NaGaTe2 (I4/mcm), elements: metals | r2SCAN+rVV10 | energy of the cheapest swap of two unlike atoms: 2.34 eV
YAl2 (P63/mmc), elements: metals | DFT (r2SCAN) | energy of the cheapest swap of two unlike atoms: 2.99 eV
Sr5Mg24Ge18 (Cmmm), elements: metals | DFT-LDA | energy of the cheapest swap of two unlike atoms: 1.87 eV
HfBe2C2 (P-3m1), elements: metals | DFT (r2SCAN) | energy of the cheapest swap of two unlike atoms: 5.64 eV
CsCuZrSe2S (Cmcm), elements: metals | DFT (r2SCAN) | energy of the cheapest swap of two unlike atoms: 1.96 eV
CaNiSb (Pnma), elements: metals | DFT (r2SCAN) (remark: another defect is cheaper) | energy of the cheapest swap of two unlike atoms: 3.32 eV
CoAl (Imma) | DFT (r2SCAN) | energy of the cheapest swap of two unlike atoms: 1.42 eV
Y2MnIr5B2 (P4/mbm), elements: metals | DFT (r2SCAN) | energy of the cheapest swap of two unlike atoms: 1.63 eV
La2Co6Al27 (R-3m), elements: metals | DFT (r2SCAN) (remark: another defect is cheaper) | energy of the cheapest swap of two unlike atoms: 3.47 eV
CaIrGe (P4/nmm), elements: metals | DFT (r2SCAN) | energy of the cheapest swap of two unlike atoms: 3.05 eV
skutterudite Sn3Ir2Te3, elements: metals | r2SCAN+rVV10 | energy of the cheapest swap of two unlike atoms: 1.04 eV
Ba2Al9 (Cmcm), elements: metals | DFT (r2SCAN) | energy of the cheapest swap of two unlike atoms: 2.46 eV